compound	space group	case	method	remark	result
monoclinic HfO2	-	Ti_Hf-S_O complex, S = 1/2 center of charge +1 and roughly C1 symmetry, on the O site coordinated by 3 Hf at 2.08 Å on average	HSE06	this charge is never the stable one	spin population summed over all Hf atoms 0.03 electrons; spin population summed over all O atoms 0.45 electrons; spin population summed over all S atoms 0.51 electrons; spin population summed over all Ti atoms 0.01 electrons
bixbyite In2O3	Ia-3	Zn on In's site, C2-symmetric In site, neutral, 1 unpaired electron, 1e20 defects/cm³	HSE06 (partly with r2SCAN force constants) + T-matrix and Boltzmann transport	the same calculation in r2SCAN missed its lab check; leaves out scattering by the defect's spin or reorientation; the change in the bonds probably reaches beyond the atoms calculated	lattice thermal conductivity at room temperature with a boundary scattering length of 20 nm 3.33 W/m·K; lattice thermal conductivity at room temperature with a boundary scattering length of 100 nm 5.14 W/m·K; lattice thermal conductivity at room temperature with a boundary scattering length of 1000 nm 8.26 W/m·K
reaction Ge(OH)3-OH + F⁻ (Ge–O cleavage, aq)	-	associative pathway, 3 additional explicit waters, etchant concentration 1 mol/L	r2SCAN-D4/SMD//B3LYP-D4	this method missed its lab check	log10 of the Eyring rate constant per bond (s⁻¹) at 25 °C and 1 M etchant 3.3
bare NiSi (010) substrate (Pnma axes, b < a, c)	-	Al atom (bonded to O and 2 C, and to 2 Ni of the surface) of intact adsorbed AlMe2(OiPr), adsorbed at a surface density of 0.44 × 10¹⁴ per cm²	PBEsol ΔSCF on r2SCAN+rVV10 geometries	not checked against measurements; the thin slab distorts; the surface is metastable, as it has a lower form; at best metastable, as a reacted form is lower	core-level Al 2p3/2 binding-energy shift (relative to Al bonded to O and 2 C in gaseous AlMe2(OiPr), after adding the adsorbate-free surface's work function) -1.56 eV
substitutional Ag at a site 2.2 Å below the Ti(0001) surface	-	-	r2SCAN+rVV10 on rescaled rev-vdW-DF2 geometries	the same calculation in rev-vdW-DF2 missed its lab check on pure metals; magnetic, but relaxed without spin	energy to replace one titanium atom with silver using the elemental solids as reservoirs 0.61 eV; segregation energy E_seg with respect to the same type of site at a depth of 4.5 Å (negative if this site is favoured) 0.34 eV
diffusion of the interstitial H along the coincidence interface of Al3Sc(111) with two sheets of graphene	-	coincidence lattice of 3:16 surface meshes, azimuthal rotation 30°, graphene strained by 1.8% and 1.8%	RPBE+D4	the same calculation in r2SCAN missed its lab check; an idealized interface	defect segregation energy, E_seg, from the Al3Sc bulk to the boundary (negative for attraction) -1.09 eV
ordered Mg0.75Cd0.25Te	P-43m, No. 215	point defect B_i, ordered alloy	r2SCAN+rVV10	the spin is unsure; a lower state may be missing	number of unpaired electrons (q = +3) 0.0; number of unpaired electrons (q = +1) 0.0; number of unpaired electrons (q = 0) 1; number of unpaired electrons (q = -1) 0.0; on-site magnetic moment of B in the 0 charge state, integrated over the PAW sphere 0.26 μ_B
polar o-HfO2 co-doped on the cation sublattice with Al (3.12%) and V (3.12%)	-	zero stress, single Hf30AlVO64 SQS cell, homogeneous polarization switching with polar and spacer layers interchanged	r2SCAN+rVV10	not checked against measurements	polarisation switching barrier 51.0 meV per formula unit; ΔE between final and initial polarization states, E_final − E_initial, with dopants kept on their original sites -3.0 meV per formula unit; spontaneous polarization Ps (half the switched charge along c) 47.4 μC cm⁻²